Calculated properties

alpha-BeI2 (space group Ibam); r2SCAN+rVV10; elastic constant (C44) 7.8 GPa; elastic constant (C55) 4.8 GPa; elastic constant (C66) 9.4 GPa
Ba2CrSnO6 (space group I4/mmm, tetragonal); r2SCAN+U; electrons per atom (filled shells, Sn 5p) 0.9; band centre from the valence band top (filled shells, Sn 5p) -4.37 eV; electrons per atom (filled shells, O 2p) 5.1; band centre from the valence band top (filled shells, O 2p) -2.20 eV